Simulation summary

Q: What does optPBE-vdW give for La4OsRhFe2Si8 (Cm) (+0.5% biaxial strain in the (001) plane)?
A: The atomic volume is 19 A^3/atom.

Task: estimate the SevenNet-l3i5 (machine-learned potential) result for Fe1 Pt8 (I4/mmm, tetragonal).
Answer: B_0 292 GPa

Task: estimate the GGA-PBEsol result for HfSn3O8 (Cmmm) (-1.5% biaxial strain in the (100) plane).
Answer: computed lowest direct band-gap energy E_dir 2.058 eV

Task: estimate the SevenNet-l3i5+D3(BJ) (machine-learned potential) result for S4 Se2 Ti1 Zr2 (P3m1, trigonal) (+2% strain applied along the [11-20] axis).
Answer: E(ε) − E(0) 2.604 meV atom⁻¹ and uniaxial tensile stress (negative in compression) 1.913 GPa

Task: estimate the HSE result for Hg1 Mg5 S4 Se2 (P3m1, trigonal) (under biaxial strain of -4.5% in the (11-20) plane, other dimensions fixed).
Answer: nearest-neighbor distance averaged over all atoms 2.407 Å, shortest bond length from Hg to its first coordination sphere 2.479 Å and distance from Hg to its farthest first-shell neighbor 2.604 Å

Q: What does HSE give for Nb1 Pd2 (Immm, orthorhombic) (at p = 12 GPa)?
A: The DOS within ~0.2 eV of E_F is 0.462 states/eV per atom and the mean Fermi velocity ⟨v_F⟩ is 7.183 10⁵ m/s.

Q: What does GGA-PBEsol give for TlPtBiO6 (P312) (+0.8% biaxial strain in the (10-10) plane)?
A: The DOS within ~0.2 eV of E_F is 0.197 states/eV per atom, the E(ε) − E(0) is 0.757 meV atom⁻¹ and the mean in-plane normal stress in the tension-positive convention is 1.385 GPa.

Q: What does r²SCAN give for Sn5S2Se3 (I4/mmm)?
A: The atomic volume is 26 A^3/atom.

Task: estimate the HSE result for Au2 Bi1 In5 Ni2 (P3m1, trigonal) (remark: doubtful: it relaxed to a cell whose proportions differ from the given one's by over 8%).
Answer: formation enthalpy -0.1 eV atom⁻¹

Q: What does r²SCAN give for H1 K1 P1 (P1, triclinic) (uniaxial ε_[100] = +3%, ε_⊥ = 0) (remark: doubtful: this method may have relaxed the cell to another structure than the given one)?
A: The hole effective mass (harmonic mean over directions) is 2.140 m₀, the E(ε) − E(0) is 1.267 meV atom⁻¹ and the uniaxial tensile stress (negative in compression) is 0.631 GPa.

Q: What does LDA give for Al1 Na1 Te2 (I-42d, tetragonal)?
A: The hole effective mass (harmonic mean over directions) is 0.430 m₀, the C11 is 55.74 GPa, the C12 is 24.26 GPa, the C13 is 22.77 GPa and the C33 is 18.99 GPa.

Q: What does r²SCAN give for As1 K2 P1 Si1 (Ima2, orthorhombic) (-0.8% strain applied along the [001] axis)?
A: The E(ε) − E(0) is 0.207 meV atom⁻¹ and the uniaxial tensile stress (negative in compression) is -0.273 GPa.

Q: What does r²SCAN give for Ag6 Hf1 Mg3 Ti2 (Cmmm, orthorhombic)?
A: The atomic volume is 18 A^3/atom.

Task: estimate the SevenNet-0 (machine-learned potential) result for Al8 W1 (I4/mmm, tetragonal) (remark: doubtful: it relaxed to a cell whose proportions differ from the given one's by over 8%).
Answer: atomic volume 16 A^3/atom

Q: What does HSE give for Sr2Bi2O2Se3 (C2/m) (-1.5% biaxial strain in the (001) plane)?
A: The computed VBM–CBM gap is 1.7 eV.

Q: What does LDA give for Nb1 Ni1 (P4/mmm, tetragonal)?
A: The computed VBM–CBM gap is 0.0 eV.